1. clean copper (111) surface, reaction W(CO)5* → W(CO)4* + CO* (further dissociation; following W(CO)6 → W(CO)5* + CO*; the grafted W is bonded to four Cu of the surface), 0.88 nm² cell: r²SCAN+rVV10 Bader charge on the reacting W atom in the transition state 1.35 e, Bader charge on the reacting C atom in the transition state 0.92 e